A neutral Pt vacancy (V_Pt) (site 2 of 3) in Pt5Cu3 (No. 166) (32-atom supercell, Cu-rich conditions) was studied in r2SCAN+SOC, where its formation energy equals 1.14 eV.
Within PBEsol+DMFT, the (010) surface of Sc3Mn2PdGe3 (Amm2) (22.5 Å film) (remark: not the ground state) is found to have a computed bandgap of 0.00 eV.
Within HSE06+D3, AsSeCl (No. 12) is found to have a computed min. direct gap of 1.781 eV and a hole effective mass (harmonic mean over directions) of 0.814 m_0.
Within HSEsol+SOC, the (100) surface of Ni3Cu2Ga (Cmmm) (3.7 Å film) is found to have a computed bandgap of 0.00 eV.
Within PET-MAD-S 1.6 (machine-learned potential), SrAu2SnSe3S (No. 1) (remark: doubtful: the cell and its end members may not have kept one structure) is found to have an enthalpy of mixing ΔH_mix from the I222 end members SrAu2SnSe4 and SrAu2SnS4 of 0.086 meV/atom.
Within r2SCAN, a neutral La vacancy (V_La) (14-fold site) in La5Ga2Sn (No. 140) (simulation box of 32 atoms) is found to have an average outward movement of the atoms coordinating the defect site of -0.035 Å and a maximum host-atom displacement Δr_max of 0.274 Å.
Within PBEsol, the (100) face of CaRh2GeP (No. 107) (film 8.0 angstroms in thickness) is found to have a surface energy of 1.50 J/m².
Ta2NbP3 (No. 155) was studied in PBEsol, where its density of states within about 0.2 eV of the Fermi energy equals 0.160 states/eV per atom, its G_VRH equals 130.1 GPa, its E_VRH equals 323.5 GPa, its single-crystal elastic constant C11 equals 300.9 GPa, its single-crystal elastic constant C12 equals 121.8 GPa and its single-crystal elastic constant C13 equals 165.9 GPa.
A neutral Mo vacancy (V_Mo) (next to 5 Al and 9 Mo) in Mo4Al3 (No. 139) (simulation box of 35 atoms) was studied in r2SCAN+SOC, where its density of states within about 0.4 eV of the Fermi energy equals 0.460 states/eV per atom.
A neutral In vacancy (V_In) (site 1 of 2) in YScIn2N4 (No. 10) (simulation box of 32 atoms) was studied in LDA (remark: doubtful: the moment doesn't fit the electron count, so bands are partly filled on this k-mesh), where its computed widest DOS gap near the Fermi level E_F equals 1.557 eV and its computed energy gap between occupied and unoccupied states equals 0.000 eV.
Within r2SCAN-L, LaRhAl11 (No. 2) is found to have a density of states within about 0.4 eV of the Fermi energy of 0.407 states/eV per atom.
Neutral In on the Rh site (In_Rh) in RhIn6 (No. 123) (simulation box of 28 atoms) was studied in PBEsol, where its density of states within about 0.4 eV of the Fermi energy equals 0.478 states/eV per atom.